Relaxed structures from a DFT study of the etch step (*Ge)(*GeH)2GeH + N2O(g) → (*GeH)2GeH-O-*Ge + N2(g) (N2O inserting O into the Ge-Ge back bond) on Ge(110), with one H on each top Ge atom

They can include metastable forms, forms that only their symmetry keeps from distorting, and reference structures, such as a clean host or a free molecule. Many lattices were held, and may come from another functional. Learned potentials proposed many of the starting structures, and made any amorphous part.

A slab (60 Ge, 24 H, 2 N and 1 O atoms), relaxed in r2SCAN+rVV10 with the first 24 atoms held:
87
Lattice="11.9997 0 0 0 11.3135 0 0 0 27.5" pbc="T T F"
H 2 0.518 6
H 6 0.518 6
H 10 0.518 6
H 0 3.724 6
H 4 3.724 6
H 8 3.724 6
H 2 6.175 6
H 6 6.175 6
H 10 6.175 6
H 0 9.381 6
H 4 9.381 6
H 8 9.381 6
Ge 2 1.414 7.253
Ge 6 1.414 7.253
Ge 10 1.414 7.253
Ge 0 2.828 7.253
Ge 4 2.828 7.253
Ge 8 2.828 7.253
Ge 2 7.071 7.253
Ge 6 7.071 7.253
Ge 10 7.071 7.253
Ge 0 8.485 7.253
Ge 4 8.485 7.253
Ge 8 8.485 7.253
Ge 2.002 0.001 9.238
Ge 6.001 0.001 9.238
Ge 10 0 9.237
Ge 3.997 4.246 9.235
Ge 7.996 4.244 9.237
Ge 11.997 4.245 9.236
Ge 1.997 5.657 9.238
Ge 5.997 5.657 9.238
Ge 9.996 5.656 9.238
Ge 0.001 9.903 9.235
Ge 4.002 9.901 9.235
Ge 8 9.899 9.236
Ge 1.998 1.414 11.234
Ge 5.997 1.414 11.232
Ge 9.996 1.414 11.232
Ge 3.997 2.833 11.232
Ge 7.996 2.832 11.234
Ge 11.997 2.83 11.231
Ge 1.997 7.068 11.234
Ge 5.998 7.063 11.239
Ge 9.997 7.065 11.235
Ge 3.999 8.482 11.227
Ge 7.996 8.482 11.229
Ge 11.997 8.486 11.229
Ge 3.999 4.243 13.233
Ge 7.998 4.236 13.241
Ge 11.998 4.239 13.232
Ge 1.998 5.657 13.233
Ge 6.001 5.658 13.245
Ge 9.998 5.653 13.235
Ge 3.997 9.893 13.226
Ge 7.997 9.897 13.222
Ge 11.998 9.896 13.228
Ge 1.999 11.312 13.228
Ge 5.995 11.309 13.222
Ge 9.998 11.312 13.227
Ge 2.001 1.424 15.209
Ge 5.996 1.418 15.197
Ge 10.002 1.419 15.21
Ge 0 2.81 15.209
Ge 4.002 2.809 15.206
Ge 7.999 2.799 15.216
Ge 2.004 7.088 15.21
Ge 6 7.091 15.226
Ge 10.006 7.086 15.209
Ge 0.004 8.475 15.211
Ge 4.001 8.48 15.213
Ge 8.007 8.47 15.199
H 5.975 0.506 16.442
H 8.037 9.391 16.444
H 2.002 0.517 16.465
H 10.005 0.509 16.462
H 0 3.714 16.467
H 4.011 3.708 16.468
H 7.99 3.698 16.477
H 2.002 6.183 16.467
H 6.006 6.188 16.484
H 9.998 6.184 16.469
H 3.987 9.392 16.463
H 11.998 9.379 16.468
O 6.012 9.711 18.514
N 6.917 10.453 18.683
N 7.777 11.166 18.835

A slab (60 Ge, 24 H, 2 N and 1 O atoms), relaxed in r2SCAN+rVV10 with the first 24 atoms held:
87
Lattice="11.9997 0 0 0 11.3135 0 0 0 27.5" pbc="T T F"
H 2 0.518 6
H 6 0.518 6
H 10 0.518 6
H 0 3.724 6
H 4 3.724 6
H 8 3.724 6
H 2 6.175 6
H 6 6.175 6
H 10 6.175 6
H 0 9.381 6
H 4 9.381 6
H 8 9.381 6
Ge 2 1.414 7.253
Ge 6 1.414 7.253
Ge 10 1.414 7.253
Ge 0 2.828 7.253
Ge 4 2.828 7.253
Ge 8 2.828 7.253
Ge 2 7.071 7.253
Ge 6 7.071 7.253
Ge 10 7.071 7.253
Ge 0 8.485 7.253
Ge 4 8.485 7.253
Ge 8 8.485 7.253
Ge 2.001 0.001 9.238
Ge 6.001 0 9.238
Ge 10.001 0.001 9.239
Ge 0.003 4.243 9.237
Ge 4.001 4.245 9.235
Ge 8.001 4.245 9.235
Ge 2.002 5.658 9.239
Ge 6.001 5.657 9.238
Ge 10.003 5.656 9.238
Ge 0.001 9.902 9.235
Ge 4.001 9.901 9.236
Ge 8.001 9.901 9.235
Ge 2.006 1.41 11.235
Ge 6.007 1.41 11.235
Ge 10.005 1.411 11.236
Ge 0.006 2.828 11.233
Ge 4.006 2.828 11.229
Ge 8.006 2.83 11.231
Ge 2.01 7.068 11.236
Ge 6.008 7.068 11.234
Ge 10.009 7.065 11.235
Ge 0.009 8.484 11.23
Ge 4.01 8.486 11.232
Ge 8.01 8.484 11.229
Ge 0.009 4.237 13.234
Ge 4.009 4.236 13.232
Ge 8.007 4.236 13.235
Ge 2.009 5.653 13.234
Ge 6.007 5.654 13.231
Ge 10.007 5.653 13.233
Ge 0.004 9.893 13.231
Ge 4.007 9.895 13.232
Ge 8.003 9.895 13.227
Ge 2.005 11.309 13.232
Ge 6.005 11.311 13.231
Ge 10.003 11.31 13.232
Ge 2.004 1.422 15.212
Ge 6.005 1.417 15.21
Ge 10.002 1.42 15.215
Ge 0.003 2.806 15.211
Ge 4.007 2.804 15.208
Ge 8.002 2.807 15.213
Ge 2.006 7.082 15.213
Ge 5.999 7.087 15.208
Ge 10.004 7.078 15.213
Ge 0.003 8.465 15.21
Ge 4 8.477 15.217
Ge 8.006 8.467 15.205
H 2.002 0.516 16.469
H 6.005 0.514 16.461
H 10.003 0.514 16.472
H 0.001 3.712 16.469
H 4.013 3.708 16.467
H 7.997 3.71 16.472
H 2.005 6.176 16.469
H 6.003 6.164 16.454
H 9.999 6.171 16.467
H 0.001 9.371 16.467
H 3.998 9.386 16.469
H 8.004 9.381 16.459
O 5.961 8.275 18.588
N 6.996 7.717 18.707
N 7.987 7.187 18.807

A slab (60 Ge, 24 H, 2 N and 1 O atoms), relaxed in r2SCAN+rVV10 with the first 24 atoms held:
87
Lattice="11.9997 0 0 0 11.3135 0 0 0 27.5" pbc="T T F"
H 2 0.518 6
H 6 0.518 6
H 10 0.518 6
H 0 3.724 6
H 4 3.724 6
H 8 3.724 6
H 2 6.175 6
H 6 6.175 6
H 10 6.175 6
H 0 9.381 6
H 4 9.381 6
H 8 9.381 6
Ge 2 1.414 7.253
Ge 6 1.414 7.253
Ge 10 1.414 7.253
Ge 0 2.828 7.253
Ge 4 2.828 7.253
Ge 8 2.828 7.253
Ge 2 7.071 7.253
Ge 6 7.071 7.253
Ge 10 7.071 7.253
Ge 0 8.485 7.253
Ge 4 8.485 7.253
Ge 8 8.485 7.253
Ge 2.001 0.002 9.239
Ge 6.001 0.001 9.238
Ge 10.001 0.002 9.239
Ge 3.996 4.245 9.235
Ge 7.998 4.245 9.235
Ge 11.997 4.244 9.236
Ge 1.996 5.658 9.239
Ge 5.997 5.656 9.236
Ge 9.998 5.657 9.239
Ge 0.001 9.903 9.235
Ge 4.001 9.902 9.235
Ge 8.002 9.903 9.235
Ge 1.999 1.411 11.237
Ge 5.998 1.412 11.233
Ge 9.997 1.411 11.237
Ge 3.998 2.831 11.231
Ge 7.998 2.831 11.232
Ge 11.998 2.828 11.233
Ge 1.996 7.069 11.235
Ge 5.996 7.07 11.227
Ge 9.996 7.069 11.235
Ge 3.996 8.488 11.232
Ge 7.996 8.488 11.232
Ge 11.996 8.488 11.231
Ge 1.998 0 13.237
Ge 5.996 0.007 13.235
Ge 9.994 0 13.237
Ge 3.998 4.241 13.232
Ge 7.995 4.24 13.233
Ge 11.998 4.236 13.235
Ge 1.997 5.655 13.233
Ge 5.997 5.659 13.223
Ge 9.998 5.652 13.231
Ge 4.001 9.899 13.231
Ge 7.992 9.899 13.231
Ge 11.996 9.899 13.231
Ge 2.004 1.426 15.218
Ge 5.998 1.43 15.21
Ge 9.997 1.424 15.218
Ge 0 2.808 15.213
Ge 4.001 2.817 15.213
Ge 7.998 2.814 15.215
Ge 2 7.083 15.213
Ge 5.998 7.077 15.207
Ge 10.001 7.082 15.21
Ge 0.001 8.47 15.209
Ge 4.002 8.468 15.21
Ge 7.998 8.463 15.206
H 5.999 6.149 16.445
H 2.005 0.519 16.475
H 5.997 0.526 16.459
H 9.996 0.518 16.475
H 0 3.713 16.471
H 4.007 3.719 16.473
H 7.993 3.717 16.473
H 2.001 6.178 16.471
H 10.002 6.176 16.467
H 0 9.374 16.468
H 4.001 9.383 16.463
H 8.003 9.38 16.458
O 6.007 8.201 18.488
N 6.103 9.359 18.707
N 6.194 10.464 18.915

A slab (60 Ge, 24 H, 2 N and 1 O atoms), relaxed in r2SCAN+rVV10 with the first 24 atoms held:
87
Lattice="11.9997 0 0 0 11.3135 0 0 0 27.5" pbc="T T F"
H 2 0.518 6
H 6 0.518 6
H 10 0.518 6
H 0 3.724 6
H 4 3.724 6
H 8 3.724 6
H 2 6.175 6
H 6 6.175 6
H 10 6.175 6
H 0 9.381 6
H 4 9.381 6
H 8 9.381 6
Ge 2 1.414 7.253
Ge 6 1.414 7.253
Ge 10 1.414 7.253
Ge 0 2.828 7.253
Ge 4 2.828 7.253
Ge 8 2.828 7.253
Ge 2 7.071 7.253
Ge 6 7.071 7.253
Ge 10 7.071 7.253
Ge 0 8.485 7.253
Ge 4 8.485 7.253
Ge 8 8.485 7.253
Ge 2 -0.001 9.238
Ge 6 0 9.238
Ge 10 -0.001 9.238
Ge 0 4.244 9.237
Ge 3.999 4.243 9.237
Ge 7.999 4.243 9.237
Ge 2 5.656 9.238
Ge 5.999 5.655 9.237
Ge 9.999 5.656 9.239
Ge 0 9.899 9.238
Ge 4 9.9 9.236
Ge 7.999 9.9 9.236
Ge 1.999 1.409 11.236
Ge 6 1.41 11.235
Ge 10.002 1.41 11.235
Ge 0.001 2.83 11.234
Ge 4 2.827 11.234
Ge 8.001 2.828 11.234
Ge 2.001 7.064 11.237
Ge 5.999 7.062 11.235
Ge 9.998 7.064 11.238
Ge 0 8.48 11.231
Ge 4 8.482 11.23
Ge 7.998 8.481 11.228
Ge 0 4.238 13.237
Ge 4.002 4.232 13.239
Ge 7.998 4.233 13.238
Ge 2.003 5.651 13.238
Ge 5.999 5.653 13.239
Ge 9.997 5.651 13.239
Ge 0 9.889 13.232
Ge 4.001 9.89 13.23
Ge 7.999 9.891 13.226
Ge 2 11.305 13.231
Ge 5.999 11.306 13.226
Ge 10 11.305 13.229
Ge 1.998 1.414 15.211
Ge 6 1.409 15.207
Ge 10.002 1.415 15.21
Ge 0.001 2.804 15.211
Ge 4.001 2.796 15.214
Ge 7.999 2.796 15.212
Ge 2.002 7.08 15.216
Ge 5.999 7.082 15.219
Ge 9.995 7.082 15.217
Ge -0.001 8.465 15.215
Ge 4 8.469 15.213
Ge 7.997 8.472 15.21
H 1.994 0.509 16.469
H 6.001 0.497 16.451
H 10.01 0.51 16.468
H 0.001 3.704 16.473
H 4.005 3.697 16.475
H 7.996 3.695 16.474
H 2.003 6.173 16.472
H 5.999 6.167 16.468
H 9.984 6.183 16.479
H -0.001 9.373 16.471
H 3.99 9.384 16.462
H 8.005 9.387 16.459
O 6.037 8.482 18.503
N 6.191 8.468 19.676
N 6.34 8.453 20.794

A slab (60 Ge, 24 H, 2 N and 1 O atoms), relaxed in r2SCAN+rVV10 with the first 24 atoms held:
87
Lattice="11.9997 0 0 0 11.3135 0 0 0 27.5" pbc="T T F"
H 2 0.518 6
H 6 0.518 6
H 10 0.518 6
H 0 3.724 6
H 4 3.724 6
H 8 3.724 6
H 2 6.175 6
H 6 6.175 6
H 10 6.175 6
H 0 9.381 6
H 4 9.381 6
H 8 9.381 6
Ge 2 1.414 7.253
Ge 6 1.414 7.253
Ge 10 1.414 7.253
Ge 0 2.828 7.253
Ge 4 2.828 7.253
Ge 8 2.828 7.253
Ge 2 7.071 7.253
Ge 6 7.071 7.253
Ge 10 7.071 7.253
Ge 0 8.485 7.253
Ge 4 8.485 7.253
Ge 8 8.485 7.253
Ge 2 0.005 9.238
Ge 10 0.005 9.238
Ge 0 4.233 9.233
Ge 4.002 4.243 9.236
Ge 7.997 4.242 9.237
Ge 1.993 5.645 9.23
Ge 10.006 5.646 9.23
Ge 6 5.654 9.234
Ge 0 9.907 9.234
Ge 3.998 9.904 9.233
Ge 8.002 9.904 9.233
Ge 6 0.011 9.269
Ge 1.998 1.417 11.236
Ge 10.002 1.417 11.236
Ge 0 2.835 11.239
Ge 3.993 2.843 11.245
Ge 8.008 2.843 11.246
Ge 1.976 7.056 11.22
Ge 6 7.066 11.224
Ge 10.024 7.056 11.22
Ge 0 8.502 11.231
Ge 3.98 8.451 11.194
Ge 8.02 8.452 11.195
Ge 6 1.437 11.292
Ge 2.014 0.003 13.229
Ge 9.987 0.003 13.23
Ge 3.991 4.28 13.223
Ge 8.008 4.28 13.225
Ge 1.981 5.673 13.237
Ge 6 5.684 13.238
Ge 10.018 5.673 13.236
Ge 3.96 9.838 13.184
Ge 8.04 9.838 13.186
Ge 0 9.917 13.237
Ge 6 11.156 13.191
Ge 0 4.229 13.251
O 5.999 0.345 14.916
Ge 2.032 1.425 15.215
Ge 9.968 1.425 15.215
Ge 0 2.776 15.218
Ge 1.993 7.097 15.22
Ge 6 7.106 15.224
Ge 10.011 7.096 15.22
Ge 0.001 8.493 15.217
Ge 3.991 8.481 15.203
Ge 8.011 8.478 15.204
Ge 3.908 2.987 15.282
Ge 8.092 2.986 15.284
Ge 6 1.878 15.826
H 3.607 4.005 16.411
H 8.393 4.003 16.414
H 3.972 9.43 16.424
H 8.032 9.428 16.425
H 2.053 0.526 16.475
H 9.946 0.526 16.476
H 0 3.683 16.476
H 1.98 6.192 16.476
H 5.999 6.19 16.475
H 10.025 6.187 16.473
H 0.001 9.402 16.473
H 5.995 1.409 17.294
N 5.902 9.444 18.636
N 5.999 8.385 18.909

A slab (60 Ge, 24 H, 2 N and 1 O atoms), relaxed in r2SCAN+rVV10 with the first 24 atoms held:
87
Lattice="11.9997 0 0 0 11.3135 0 0 0 27.5" pbc="T T F"
H 2 0.518 6
H 6 0.518 6
H 10 0.518 6
H 0 3.724 6
H 4 3.724 6
H 8 3.724 6
H 2 6.175 6
H 6 6.175 6
H 10 6.175 6
H 0 9.381 6
H 4 9.381 6
H 8 9.381 6
Ge 2 1.414 7.253
Ge 6 1.414 7.253
Ge 10 1.414 7.253
Ge 0 2.828 7.253
Ge 4 2.828 7.253
Ge 8 2.828 7.253
Ge 2 7.071 7.253
Ge 6 7.071 7.253
Ge 10 7.071 7.253
Ge 0 8.485 7.253
Ge 4 8.485 7.253
Ge 8 8.485 7.253
Ge 2.001 0 9.238
Ge 6.001 -0.001 9.236
Ge 10.001 0.001 9.238
Ge 3.996 4.244 9.237
Ge 7.995 4.241 9.238
Ge 11.996 4.245 9.236
Ge 1.997 5.658 9.238
Ge 5.997 5.656 9.238
Ge 9.996 5.656 9.237
Ge 0.001 9.901 9.237
Ge 4.001 9.899 9.235
Ge 8.002 9.901 9.235
Ge 2.002 1.412 11.234
Ge 6 1.408 11.235
Ge 10 1.413 11.234
Ge 0.002 2.829 11.23
Ge 4.002 2.83 11.234
Ge 7.999 2.829 11.235
Ge 2.001 7.068 11.235
Ge 6.001 7.065 11.238
Ge 10.001 7.066 11.234
Ge 0.001 8.485 11.233
Ge 4.002 8.485 11.232
Ge 8.001 8.484 11.227
Ge 10.002 -0.001 13.232
Ge 0.003 4.235 13.232
Ge 4.002 4.24 13.236
Ge 8 4.237 13.238
Ge 10.003 5.65 13.23
Ge 2.001 5.656 13.234
Ge 6.002 5.659 13.243
Ge 0.002 9.895 13.234
Ge 4.001 9.893 13.233
Ge 8.003 9.895 13.224
Ge 2.003 11.311 13.231
Ge 6.001 11.306 13.229
Ge 2.004 1.421 15.214
Ge 6.003 1.421 15.201
Ge 10.004 1.418 15.219
Ge 0.003 2.808 15.213
Ge 4.004 2.807 15.21
Ge 8.005 2.804 15.216
Ge 2.005 7.082 15.216
Ge 6.001 7.09 15.225
Ge 10.01 7.074 15.209
Ge 0.004 8.47 15.215
Ge 4 8.476 15.219
Ge 8.012 8.462 15.198
H 5.986 0.51 16.447
H 8.05 9.382 16.444
H 2.007 0.514 16.471
H 10.005 0.508 16.473
H 0.005 3.713 16.47
H 4.013 3.708 16.472
H 7.994 3.708 16.475
H 2.005 6.174 16.472
H 6.006 6.184 16.483
H 10.003 6.172 16.468
H 3.986 9.389 16.47
H 11.997 9.374 16.473
O 6.051 9.666 18.515
N 6.95 10.416 18.685
N 7.808 11.132 18.839

A slab (60 Ge, 24 H, 2 N and 1 O atoms), relaxed in r2SCAN+rVV10 with the first 24 atoms held:
87
Lattice="11.9997 0 0 0 11.3135 0 0 0 27.5" pbc="T T F"
H 2 0.518 6
H 6 0.518 6
H 10 0.518 6
H 0 3.724 6
H 4 3.724 6
H 8 3.724 6
H 2 6.175 6
H 6 6.175 6
H 10 6.175 6
H 0 9.381 6
H 4 9.381 6
H 8 9.381 6
Ge 2 1.414 7.253
Ge 6 1.414 7.253
Ge 10 1.414 7.253
Ge 0 2.828 7.253
Ge 4 2.828 7.253
Ge 8 2.828 7.253
Ge 2 7.071 7.253
Ge 6 7.071 7.253
Ge 10 7.071 7.253
Ge 0 8.485 7.253
Ge 4 8.485 7.253
Ge 8 8.485 7.253
Ge 2.001 0.001 9.239
Ge 6 0 9.237
Ge 10 0.002 9.239
Ge 3.998 4.244 9.236
Ge 7.997 4.244 9.236
Ge 11.998 4.244 9.236
Ge 1.998 5.657 9.238
Ge 5.998 5.657 9.239
Ge 9.998 5.656 9.237
Ge 0 9.902 9.236
Ge 4 9.901 9.235
Ge 8 9.901 9.235
Ge 2.001 1.413 11.236
Ge 6 1.411 11.234
Ge 10 1.414 11.235
Ge 0.001 2.83 11.232
Ge 4.002 2.831 11.233
Ge 7.999 2.831 11.233
Ge 2 7.066 11.236
Ge 6 7.066 11.238
Ge 10 7.065 11.234
Ge 0.001 8.484 11.231
Ge 4.001 8.484 11.229
Ge 8 8.484 11.228
Ge 0.001 4.236 13.234
Ge 4.004 4.24 13.237
Ge 7.998 4.24 13.236
Ge 2.001 5.654 13.236
Ge 6.001 5.663 13.245
Ge 10.002 5.653 13.232
Ge 0.002 9.894 13.232
Ge 4 9.892 13.229
Ge 8.001 9.895 13.224
Ge 2.002 11.31 13.232
Ge 6 11.307 13.228
Ge 10.001 11.31 13.231
Ge 2.003 1.421 15.214
Ge 6.001 1.415 15.205
Ge 10 1.419 15.213
Ge 0.001 2.806 15.212
Ge 4.005 2.804 15.211
Ge 7.999 2.802 15.208
Ge 2.003 7.084 15.213
Ge 6.003 7.096 15.228
Ge 10.005 7.081 15.21
Ge 0.003 8.47 15.214
Ge 3.998 8.478 15.216
Ge 8.011 8.474 15.205
H 8.039 9.4 16.448
H 2.005 0.514 16.471
H 6.001 0.509 16.456
H 9.995 0.512 16.469
H 0 3.71 16.47
H 4.012 3.705 16.473
H 7.994 3.701 16.471
H 2.005 6.179 16.471
H 6.009 6.187 16.483
H 10.001 6.172 16.465
H 3.975 9.397 16.461
H 11.998 9.374 16.472
O 5.935 8.797 18.421
N 6.924 8.706 19.063
N 7.87 8.619 19.673

A slab (60 Ge, 24 H, 2 N and 1 O atoms), relaxed in r2SCAN+rVV10 with the first 24 atoms held:
87
Lattice="11.9997 0 0 0 11.3135 0 0 0 27.5" pbc="T T F"
H 2 0.518 6
H 6 0.518 6
H 10 0.518 6
H 0 3.724 6
H 4 3.724 6
H 8 3.724 6
H 2 6.175 6
H 6 6.175 6
H 10 6.175 6
H 0 9.381 6
H 4 9.381 6
H 8 9.381 6
Ge 2 1.414 7.253
Ge 6 1.414 7.253
Ge 10 1.414 7.253
Ge 0 2.828 7.253
Ge 4 2.828 7.253
Ge 8 2.828 7.253
Ge 2 7.071 7.253
Ge 6 7.071 7.253
Ge 10 7.071 7.253
Ge 0 8.485 7.253
Ge 4 8.485 7.253
Ge 8 8.485 7.253
Ge 1.999 0.001 9.238
Ge 6 0 9.237
Ge 10 0.001 9.238
Ge 3.997 4.244 9.237
Ge 7.996 4.243 9.237
Ge 11.998 4.244 9.236
Ge 1.998 5.657 9.238
Ge 5.997 5.656 9.238
Ge 9.997 5.655 9.237
Ge -0.001 9.901 9.237
Ge 3.999 9.901 9.236
Ge 8 9.901 9.234
Ge 2.001 1.413 11.234
Ge 6.001 1.41 11.235
Ge 10 1.413 11.234
Ge 0.001 2.83 11.232
Ge 4.002 2.831 11.234
Ge 7.999 2.83 11.234
Ge 2.001 7.068 11.236
Ge 6 7.065 11.237
Ge 10 7.065 11.234
Ge 0 8.484 11.232
Ge 4.002 8.486 11.231
Ge 8 8.483 11.225
Ge 0.003 4.24 13.232
Ge 4.002 4.239 13.239
Ge 7.998 4.237 13.238
Ge 2.003 5.659 13.238
Ge 6.001 5.66 13.243
Ge 10.001 5.652 13.233
Ge 0.001 9.895 13.231
Ge 4.002 9.896 13.231
Ge 8.003 9.896 13.221
Ge 2.001 11.311 13.23
Ge 6.002 11.309 13.228
Ge 10.002 11.312 13.231
Ge 1.994 1.421 15.211
Ge 6 1.417 15.205
Ge 10 1.42 15.216
Ge 3.999 2.802 15.212
Ge 7.998 2.804 15.215
Ge 11.997 2.811 15.209
Ge 2.005 7.089 15.219
Ge 6.003 7.09 15.226
Ge 10.006 7.08 15.211
Ge 0.002 8.473 15.214
Ge 4.004 8.479 15.218
Ge 8.009 8.469 15.199
H 8.043 9.4 16.438
H 1.981 0.513 16.466
H 5.998 0.509 16.454
H 10.004 0.513 16.473
H 0.001 3.714 16.468
H 4.007 3.702 16.474
H 7.991 3.706 16.475
H 2.006 6.181 16.475
H 6.007 6.182 16.479
H 9.998 6.18 16.473
H 3.996 9.394 16.469
H 11.996 9.38 16.471
O 6.155 8.574 18.543
N 6.65 9.624 18.769
N 7.128 10.625 18.976

A slab (60 Ge, 24 H and 1 O atoms), relaxed in r2SCAN+rVV10 with the first 24 atoms held:
85
Lattice="11.9997 0 0 0 11.3135 0 0 0 27.5" pbc="T T F"
H 2 0.518 6
H 6 0.518 6
H 10 0.518 6
H 0 3.724 6
H 4 3.724 6
H 8 3.724 6
H 2 6.175 6
H 6 6.175 6
H 10 6.175 6
H 0 9.381 6
H 4 9.381 6
H 8 9.381 6
Ge 2 1.414 7.253
Ge 6 1.414 7.253
Ge 10 1.414 7.253
Ge 0 2.828 7.253
Ge 4 2.828 7.253
Ge 8 2.828 7.253
Ge 2 7.071 7.253
Ge 6 7.071 7.253
Ge 10 7.071 7.253
Ge 0 8.485 7.253
Ge 4 8.485 7.253
Ge 8 8.485 7.253
Ge 2.002 0.004 9.237
Ge 9.999 0.004 9.237
Ge 3.997 4.242 9.237
Ge 7.996 4.241 9.239
Ge 11.997 4.233 9.232
Ge 1.989 5.648 9.23
Ge 10.005 5.647 9.23
Ge 5.997 5.652 9.233
Ge 0.001 9.909 9.232
Ge 4.002 9.905 9.234
Ge 8 9.905 9.233
Ge 6.001 0.012 9.27
Ge 2.001 1.413 11.235
Ge 9.999 1.413 11.236
Ge 0.001 2.829 11.234
Ge 3.994 2.836 11.241
Ge 8.006 2.837 11.245
Ge 1.977 7.064 11.217
Ge 6.002 7.07 11.219
Ge 10.027 7.061 11.217
Ge 0 8.511 11.232
Ge 3.983 8.457 11.2
Ge 8.023 8.455 11.198
Ge 6.001 1.43 11.3
Ge 2.015 0.005 13.235
Ge 9.98 0.008 13.237
Ge 0.001 4.234 13.238
Ge 3.99 4.28 13.212
Ge 8.01 4.28 13.217
Ge 1.983 5.675 13.226
Ge 6 5.677 13.222
Ge 10.018 5.674 13.228
Ge 3.959 9.834 13.201
Ge 8.039 9.833 13.199
Ge 11.997 9.924 13.241
Ge 6 11.155 13.207
O 6.009 0.362 14.925
Ge 2.03 1.438 15.213
Ge 9.965 1.442 15.216
Ge -0.001 2.789 15.209
Ge 1.986 7.088 15.215
Ge 5.998 7.088 15.212
Ge 10.011 7.088 15.217
Ge -0.001 8.488 15.21
Ge 3.99 8.462 15.214
Ge 8.006 8.461 15.213
Ge 3.905 3.003 15.28
Ge 8.092 3.009 15.289
Ge 5.999 1.898 15.832
H 3.603 4.025 16.404
H 8.397 4.034 16.411
H 3.985 9.396 16.448
H 8.012 9.393 16.447
H 2.048 0.542 16.476
H 9.95 0.543 16.478
H 0.002 3.698 16.464
H 1.953 6.173 16.464
H 5.997 6.163 16.456
H 10.047 6.174 16.466
H 0 9.391 16.469
H 5.996 1.427 17.3
